compound  symmetry  system  method  remark  result
wurtzite GaN  -  defect pair of boron at the gallium position and interstitial nitrogen, charge +2, Cs symmetry, local vibrational mode: the 3rd highest of 11  r²SCAN  -  harmonic wavenumber shift Δν for ¹⁵N-for-¹⁴N substitution at the defect's nitrogen atom -4.9 cm-1; Δω_harm (¹¹B→¹⁰B at defect B) 14.1 cm-1
cubic Y2O3  Ia-3  N on O's site next to a vacancy of Y, charge +4, C1 symmetry, local vibrational mode: the 5th highest of 6, mostly of atoms other than the defect's N  r²SCAN  its lab check passed, but had no case like this  harmonic wavenumber shift Δν for ¹⁵N-for-¹⁴N substitution at the defect's nitrogen atom -1.9 cm-1